Computed values

PBE predicts that TaMoN2 (space group #187) has an energy of formation of -0.6 eV/atom. LDA predicts that a 2D form of ZrS2 (uniaxial strain ε_xx = +1%, x ∥ shortest lattice vector) has an electron affinity of 5.5 eV.